## rhombohedral Y₂CBr₂ (space group R-3m, No. 166), two-dimensional crystal, 2 layers
HSEsol+SOC results
calculated minimum direct band gap: 1.630 eV
orientationally averaged effective hole mass (harmonic average): 0.689 mₑ

## orthorhombic Ta₂WMo₂ (space group Fmm2, No. 42), neutral Mo vacancy (8-fold site), 35-atom cell, from the pure elements
BEEF-vdW results
remark: doubtful: it includes the strain energy of another functional's geometry
E_f: 3.89 eV